DFT results

With vdW-DF2, we obtain for ScFeRuCP in Cmc21 (remark: doubtful: it includes the strain energy of another functional's geometry) an energy of mixing from ScFe2CP and ScRu2CP in the Cmcm structure of 15.69 meV/atom.
Calculations on Sc2Fe3RuC2P2 in Cm with vdW-DF2 (remark: doubtful: it includes the strain energy of another functional's geometry) yield an energy of mixing from ScFe2CP and ScRu2CP in the Cmcm structure of 11.29 meV/atom.